Calculated properties

Cd1 Ge2 O5 (space group P-1, #2) was studied in r2SCAN+rVV10 (remark: doubtful: it includes the strain energy of another functional's geometry), where its formation enthalpy equals -1.8 eV/atom. Within BEEF-vdW, O2 Sb1 Sc2 (space group I4/mmm, #139) is found to have a formation enthalpy of -2.6 eV/atom. As3 Ga4 In1 Sb2 (space group R3m, #160) was studied in SOGGA (remark: doubtful: it includes the strain energy of another functional's geometry), where its formation enthalpy equals -0.1 eV/atom. Within hybrid DFT (HSE06), Mg1 Po1 (space group F-43m, #216) is found to have a formation enthalpy of -0.8 eV/atom. Cd2 Mg2 S3 Te1 (space group R3m, #160) was studied in vdW-DF-C09, where its formation enthalpy equals -1.0 eV/atom. Within RPA@r2SCAN, Li1 Na1 S2 Zn1 (space group I-4m2, #119) (remark: doubtful: it includes the strain energy of another functional's geometry) is found to have a formation enthalpy of -1.3 eV/atom. Os1 Pb1 Sn1 (space group Ima2, #46) was studied in PBEsol+SOC (remark: doubtful: it includes the strain energy of another functional's geometry), where its formation enthalpy equals 0.3 eV/atom. Au1 Ga1 Sc1 (space group P-62m, #189) was studied in r2SCAN+SOC (remark: doubtful: it includes the strain energy of another functional's geometry), where its formation enthalpy equals -0.8 eV/atom. Au4 Cu3 Hg1 (space group I4/mmm, #139) was studied in hybrid DFT (HSE06), where its formation enthalpy equals -0.1 eV/atom. LiPd2Zn (space group Fm-3m) was studied in MACE-MPA-0 (machine-learned potential), where its formation enthalpy equals -0.6 eV/atom. Zn2SnTe4 (space group I-42m) was studied in DFT (LDA), where its formation enthalpy equals -0.2 eV/atom. Within rev-vdW-DF2, Ag4 Fe1 Sc5 (space group P4/mmm, #123) (remark: doubtful: it includes the strain energy of another functional's geometry) is found to have a formation enthalpy of -0.3 eV/atom. Within DFT (r2SCAN), Al2 Co1 Ir2 Mn1 Zr2 (space group P-4m2, #115) (remark: doubtful) is found to have a formation enthalpy of -0.8 eV/atom. Within DFT (r2SCAN), Pd3 V1 (space group P6_3/mmc, #194) is found to have a formation enthalpy of -0.3 eV/atom. Within DFT (LDA), F4 Rb1 Sb1 (space group C2, #5) (remark: doubtful: it includes the strain energy of another functional's geometry) is found to have a formation enthalpy of -2.7 eV/atom. Within DFT (PBEsol), N5 Nb2 Ti1 Zr2 (space group R3m, #160) is found to have a formation enthalpy of -1.7 eV/atom. Within DFT (PBEsol), La2NiZnO6 (space group C2/m) is found to have a formation enthalpy of -2.3 eV/atom. Within DFT (r2SCAN), Al8 As1 P7 (space group Fmm2, #42) is found to have a formation enthalpy of -0.7 eV/atom. MnNi5Cu6 (space group Immm) was studied in DFT (r2SCAN) (remark: doubtful), where its formation enthalpy equals 0.0 eV/atom. Bi1 La1 Na2 Se4 (space group P2/m, #10) was studied in RPA@r2SCAN (remark: doubtful: it includes the strain energy of another functional's geometry), where its formation enthalpy equals -1.4 eV/atom. Within SG4, Al1 Cd1 Cu1 Se3 (space group Cm, #8) is found to have a formation enthalpy of -0.5 eV/atom. Within DFT (r2SCAN), CuGa2PS2 (space group I-4m2) is found to have a formation enthalpy of -0.6 eV/atom. Within rev-vdW-DF2, Fe1 Ga1 (space group Pm-3m, #221) (remark: doubtful: it includes the strain energy of another functional's geometry) is found to have a formation enthalpy of -0.1 eV/atom. Be2SnPbBi4 (space group I-4) was studied in optPBE-vdW, where its formation enthalpy equals 0.2 eV/atom. Cd3 S4 Se2 Sn3 (space group C2/m, #12) was studied in PET-MAD-S 1.6 (machine-learned potential), where its formation enthalpy equals -0.6 eV/atom. Fe1 Ni4 Pd2 Pt1 (space group Pmmm, #47) was studied in optB86b-vdW (remark: doubtful: it includes the strain energy of another functional's geometry), where its formation enthalpy equals 0.0 eV/atom. Ba1 La2 O6 Sn1 (space group R-3, #148) was studied in DFT (PBEsol), where its formation enthalpy equals -2.8 eV/atom. Ca2 O1 Po1 (space group P4/nmm, #129) was studied in DFT (PBEsol), where its formation enthalpy equals -2.2 eV/atom. Bi1 O3 Sc1 (space group P-3m1, #164) was studied in DFT (PBEsol), where its formation enthalpy equals -2.3 eV/atom. Co2 Ni3 Pd3 (space group Pm, #6) was studied in hybrid DFT (HSE06), where its formation enthalpy equals -0.3 eV/atom. Co2 Cu3 Ni3 (space group Pm, #6) was studied in rVV10 (remark: doubtful: it includes the strain energy of another functional's geometry), where its formation enthalpy equals 0.1 eV/atom. Co1 Ni2 Pt3 V3 (space group Imm2, #44) was studied in hybrid DFT (HSE06) (remark: doubtful: it includes the strain energy of another functional's geometry), where its formation enthalpy equals 0.2 eV/atom.